With r2SCAN, with a whole hole, we obtain for K$_2$Na$_3$SiP$_3$ (#62) (element: P, hole: whole) a first-inflection energy of the phosphorus K absorption edge with a full 1s core hole of 2141.8 eV, a P K-edge first-peak energy with a full core hole of 2143.1 eV, a X-ray absorption cross section at the first maximum of the phosphorus K edge in the full-core-hole approximation of 0.096 Mb and a P K-edge XANES main peak position with a full core hole of 2147.3 eV.